DFT results

single iridium adatom on suspended monolayer MoTe₂ (1H polytype) without defects / rev-vdW-DF2 on r2SCAN+rVV10 geometries (remark: the same calculation in r2SCAN+rVV10 missed its lab check) / binding energy at the global-minimum site with respect to the free atom, positive if bound 5.51 eV / relative energy of the permeation transition state (reference: isolated atom) -3.37 eV
Co in Fm-3m, #225, pair of O atoms occupying interstitial sites, 108 host sites per supercell, solute spacing 4.30 Å, CN = 6 (Co) for each O, no host atom common to both coordination shells, parallel spins (↑↑) / r²SCAN (remark: not checked against measurements; r2SCAN overstates cobalt's moment) / binding energy (positive for attraction) 0.018 eV
single Hf atom on unsupported 1H-phase MoSe₂ monolayer with a Mo vacancy and three of the Se atoms bonded to it also missing, cut from the upper face / rev-vdW-DF2 on r2SCAN+rVV10 geometries (remark: the same calculation in r2SCAN+rVV10 missed its lab check) / binding energy at the global-minimum site with respect to the free atom, positive if bound 8.00 eV / energy change from an adatom on the pristine sheet to the most stable site -5.90 eV
one Ru atom on free-standing pristine monolayer 1H-MoS2, at 6% biaxial tension / RPBE on r2SCAN+rVV10 geometries (remark: the same calculation in r2SCAN+rVV10 missed its lab check) / binding energy at the global-minimum site with respect to the free atom, positive if bound 3.27 eV
one Sb atom on an ideal, vacancy-free GaS ML membrane (freestanding) / r2SCAN+rVV10 (remark: this method missed its lab check) / binding energy at the global-minimum site with respect to the free atom, positive if bound 0.18 eV / relative energy of the permeation transition state (reference: isolated atom) 2.60 eV / energy change on moving one Sb atom from the bulk to its most stable site 2.61 eV / E_TS for penetration vs. bulk Sb 5.39 eV
one S atom on unsupported defective graphene (single C vacancy) / RPBE-D3(0) on r2SCAN+rVV10 geometries (remark: barely checked against measurements) / adsorption energy E_ads at the most favourable site (referenced to the free atom, positive means bound) 6.69 eV
one Ir atom on free-standing monolayer 1H-MoSe2 with two neighbouring empty Se columns / HSE06+rVV10 on r2SCAN+rVV10 geometries (remark: the same calculation in r2SCAN+rVV10 missed its lab check) / binding energy at the global-minimum site with respect to the free atom, positive if bound 6.46 eV / relative energy of the permeation transition state (reference: isolated atom) -5.82 eV / energy change from an adatom on the pristine sheet to the most stable site -3.66 eV / ΔE_TS for passing through the sheet (ref. adatom on pristine sheet) -3.02 eV
Mo adatom on porous free-standing graphene lacking one six-atom ring, with 6 in-plane N atoms taking the place of the rim atoms / RPBE on r2SCAN+rVV10 geometries (remark: the same calculation in r2SCAN+rVV10 missed its lab check) / binding energy at the global-minimum site with respect to the free atom, positive if bound 4.47 eV / energy change from an adatom on the pristine sheet to the most stable site -4.64 eV
Ag in Fm-3m, #225, substitutional Cu-In pair (both on Ag sites), 108-site supercell, pair separation 4.13 Å, lattice-site separation 4.11 Å, 4 common host neighbors / PBEsol on rescaled r2SCAN geometries (remark: the same calculation in r2SCAN missed its lab check on indium's pairs in Cu and Ag) / binding energy (positive for attraction) -0.006 eV
Ta/1H-MoS₂ monolayer with one upper-face S monovacancy (one Ta atom, no substrate) / rev-vdW-DF2 on r2SCAN+rVV10 geometries (remark: the same calculation in r2SCAN+rVV10 missed its lab check; a lower state that displaces an atom of the sheet isn't counted) / binding energy at the global-minimum site with respect to the free atom, positive if bound 6.22 eV / energy change from an adatom on the pristine sheet to the most stable site -3.05 eV
one Mo atom adsorbed on 2% biaxially tensile-strained free-standing monolayer h-BN with a single B vacancy / rev-vdW-DF2 on r2SCAN+rVV10 geometries (remark: the same calculation in r2SCAN+rVV10 missed its lab check) / binding energy at the global-minimum site with respect to the free atom, positive if bound 9.81 eV / relative energy of the permeation transition state (reference: isolated atom) -8.13 eV / energy change from an adatom on the pristine sheet to the most stable site -9.54 eV / ΔE_TS for passing through the sheet (ref. adatom on pristine sheet) -7.86 eV
one In atom on suspended single-layer 1T-SnS₂ with a closest-spaced pair of V_S, one per face / RPBE on r2SCAN+rVV10 geometries (remark: the same calculation in r2SCAN+rVV10 missed its lab check) / binding energy at the global-minimum site with respect to the free atom, positive if bound 1.66 eV / relative energy of the permeation transition state (reference: isolated atom) 0.25 eV / energy change from an adatom on the pristine sheet to the most stable site 0.14 eV / ΔE_TS for passing through the sheet (ref. adatom on pristine sheet) 2.04 eV
one K atom on free-standing monolayer 1H-MoS2 with Re in place of one Mo / RPBE on r2SCAN+rVV10 geometries (remark: the same calculation in r2SCAN+rVV10 missed its lab check) / binding energy at the global-minimum site with respect to the free atom, positive if bound 1.50 eV / relative energy of the permeation transition state (reference: isolated atom) 9.08 eV / energy change from an adatom on the pristine sheet to the most stable site -0.28 eV / ΔE_TS for passing through the sheet (ref. adatom on pristine sheet) 10.30 eV
Ga adatom on porous free-standing graphene lacking one six-atom ring, with 6 in-plane N atoms taking the place of the rim atoms / rev-vdW-DF2 on r2SCAN+rVV10 geometries (remark: the same calculation in r2SCAN+rVV10 missed its lab check) / binding energy at the global-minimum site with respect to the free atom, positive if bound 3.74 eV / relative energy of the permeation transition state (reference: isolated atom) -3.68 eV / energy change from an adatom on the pristine sheet to the most stable site -2.72 eV / ΔE_TS for passing through the sheet (ref. adatom on pristine sheet) -2.67 eV
one Mo atom on free-standing pristine monolayer 1T-SnS2 / RPBE on r2SCAN+rVV10 geometries (remark: the same calculation in r2SCAN+rVV10 missed its lab check; may not be converged) / binding energy at the global-minimum site with respect to the free atom, positive if bound 5.81 eV / relative energy of the permeation transition state (reference: isolated atom) -2.52 eV
Ta in Im-3m, #229, interstitial-interstitial H–N complex, supercell of 108 sites, pair distance 4.08 Å, 1 shared host neighbour, H with 4 and N with 6 neighbouring Ta / r²SCAN (remark: not checked against measurements) / binding energy (positive for attraction) 0.055 eV
one Cr atom on free-standing pristine graphene, at 4% biaxial tension / r2SCAN+rVV10 (remark: this method missed its lab check) / binding energy at the global-minimum site with respect to the free atom, positive if bound 0.60 eV / relative energy of the permeation transition state (reference: isolated atom) 5.55 eV / energy change on moving one Cr atom from the bulk to its most stable site 3.14 eV / E_TS for penetration vs. bulk Cr 9.29 eV
one Bi atom on free-standing monolayer 1H-MoS2 with O in place of both S atoms of one column / rev-vdW-DF2 on r2SCAN+rVV10 geometries (remark: the same calculation in r2SCAN+rVV10 missed its lab check) / binding energy at the global-minimum site with respect to the free atom, positive if bound 0.49 eV / relative energy of the permeation transition state (reference: isolated atom) 6.47 eV / energy change from an adatom on the pristine sheet to the most stable site -0.09 eV / ΔE_TS for passing through the sheet (ref. adatom on pristine sheet) 6.87 eV
one Y atom on free-standing monolayer 1H-MoS2 with a 21.8° tilt boundary of pentagons and heptagons, with Mo-Mo bonds / HSE06+rVV10 on r2SCAN+rVV10 geometries (remark: the same calculation in r2SCAN+rVV10 missed its lab check) / binding energy at the global-minimum site with respect to the free atom, positive if bound 7.09 eV / relative energy of the permeation transition state (reference: isolated atom) -3.12 eV / energy change from an adatom on the pristine sheet to the most stable site -4.50 eV / ΔE_TS for passing through the sheet (ref. adatom on pristine sheet) -0.53 eV
one Pt atom on unsupported monolayer h-BN with a di-vacancy defect / RPBE on r2SCAN+rVV10 geometries (remark: the same calculation in r2SCAN+rVV10 missed its lab check) / binding energy at the global-minimum site with respect to the free atom, positive if bound 7.15 eV / relative energy of the permeation transition state (reference: isolated atom) -6.81 eV / energy change from an adatom on the pristine sheet to the most stable site -6.12 eV / ΔE_TS for passing through the sheet (ref. adatom on pristine sheet) -5.78 eV
one Al adatom on free-standing monolayer 1H-MoS₂ carrying a columnar O double substitution of S / r2SCAN+rVV10 (remark: this method missed its lab check) / binding energy at the global-minimum site with respect to the free atom, positive if bound 2.32 eV / relative energy of the permeation transition state (reference: isolated atom) 1.29 eV / energy change on moving one Al atom from the bulk to its most stable site 1.41 eV / E_TS for penetration vs. bulk Al 5.02 eV / energy change from an adatom on the pristine sheet to the most stable site -0.75 eV / ΔE_TS for passing through the sheet (ref. adatom on pristine sheet) 2.86 eV
single rhenium adatom on suspended monolayer TiS₂ (1T polytype) without defects / rev-vdW-DF2 on r2SCAN+rVV10 geometries (remark: the same calculation in r2SCAN+rVV10 missed its lab check; a second code binds it more weakly) / binding energy at the global-minimum site with respect to the free atom, positive if bound 6.25 eV / relative energy of the permeation transition state (reference: isolated atom) -4.56 eV
Al in Fm-3m, #225, N_i-S_Al defect pair (S off-center), 108-site cell, pair separation 3.15 Å, no common host neighbours, N with 4 and S with 3 Al neighbours / PBEsol on rescaled r2SCAN geometries (remark: not checked against measurements; takes r2SCAN's k-mesh correction, which is too large for this functional; may include binding to the vacancy beside S) / binding energy (positive for attraction) 0.371 eV
single Au atom on S-deficient freestanding monolayer 1T-TiS₂, one S atom removed from the top surface / RPBE on r2SCAN+rVV10 geometries (remark: the same calculation in r2SCAN+rVV10 missed its lab check) / binding energy at the global-minimum site with respect to the free atom, positive if bound 2.17 eV / relative energy of the permeation transition state (reference: isolated atom) 0.57 eV / energy change from an adatom on the pristine sheet to the most stable site -1.30 eV / ΔE_TS for passing through the sheet (ref. adatom on pristine sheet) 1.44 eV
Al single atom on a free-standing 1H-WSe₂ monolayer with a single O-for-Se substitution in the top Se layer / RPBE on r2SCAN+rVV10 geometries (remark: the same calculation in r2SCAN+rVV10 missed its lab check) / binding energy at the global-minimum site with respect to the free atom, positive if bound 1.00 eV / relative energy of the permeation transition state (reference: isolated atom) 2.16 eV / energy change from an adatom on the pristine sheet to the most stable site -0.62 eV / ΔE_TS for passing through the sheet (ref. adatom on pristine sheet) 2.54 eV
Al₂Cu in I4/mcm, #140, interstitial-interstitial F–O complex, structure: θ phase, supercell: 96 sites, pair distance: 4.47 Å, shared host neighbours: none, F coordination: 2 Al, O coordination: 4 Al / RPBE on rescaled r2SCAN geometries (remark: not checked against measurements) / binding energy (positive for attraction) 0.021 eV
single Nb atom on freestanding monolayer 1H-WSe₂ with a V_W defect / rev-vdW-DF2 on r2SCAN+rVV10 geometries (remark: the same calculation in r2SCAN+rVV10 missed its lab check) / binding energy at the global-minimum site with respect to the free atom, positive if bound 13.33 eV / relative energy of the permeation transition state (reference: isolated atom) -5.50 eV / energy change from an adatom on the pristine sheet to the most stable site -11.35 eV / ΔE_TS for passing through the sheet (ref. adatom on pristine sheet) -3.52 eV
single Ag atom on unsupported 1H-phase WS₂ monolayer with a W vacancy and three of the S atoms bonded to it also missing, cut from the upper face / RPBE on r2SCAN+rVV10 geometries (remark: the same calculation in r2SCAN+rVV10 missed its lab check) / binding energy at the global-minimum site with respect to the free atom, positive if bound 1.49 eV / relative energy of the permeation transition state (reference: isolated atom) -0.98 eV / energy change from an adatom on the pristine sheet to the most stable site -1.45 eV / ΔE_TS for passing through the sheet (ref. adatom on pristine sheet) -0.95 eV
one B atom on free-standing monolayer h-BN with a single B vacancy / r2SCAN+rVV10 (remark: barely checked against measurements) / adsorption energy E_ads at the most favourable site (referenced to the free atom, positive means bound) 16.31 eV / energy relative to an adatom on the pristine sheet (at its deepest site) -15.67 eV
Sn/1H-WS₂ free-standing monolayer with one S2 double vacancy, both S atoms of a column removed (one Sn atom) / RPBE on r2SCAN+rVV10 geometries (remark: the same calculation in r2SCAN+rVV10 missed its lab check) / binding energy at the global-minimum site with respect to the free atom, positive if bound 1.94 eV / relative energy of the permeation transition state (reference: isolated atom) 3.00 eV / energy change from an adatom on the pristine sheet to the most stable site -1.47 eV / ΔE_TS for passing through the sheet (ref. adatom on pristine sheet) 3.47 eV
single Cu atom on a freestanding h-BN sheet, one layer thick, with one B atom removed / rev-vdW-DF2 on r2SCAN+rVV10 geometries (remark: the same calculation in r2SCAN+rVV10 missed its lab check) / binding energy at the global-minimum site with respect to the free atom, positive if bound 6.13 eV / relative energy of the permeation transition state (reference: isolated atom) -5.61 eV / energy change from an adatom on the pristine sheet to the most stable site -5.78 eV / ΔE_TS for passing through the sheet (ref. adatom on pristine sheet) -5.27 eV
Pb/1H-TaS₂ free-standing monolayer with one S2 double vacancy, both S atoms of a column removed (one Pb atom) / rev-vdW-DF2 (remark: the same calculation in r2SCAN+rVV10 missed its lab check; a lower state that displaces an atom of the sheet isn't counted) / binding energy at the global-minimum site with respect to the free atom, positive if bound 3.96 eV / energy change on moving one Pb atom from the bulk to its most stable site -0.81 eV / energy change from an adatom on the pristine sheet to the most stable site -0.17 eV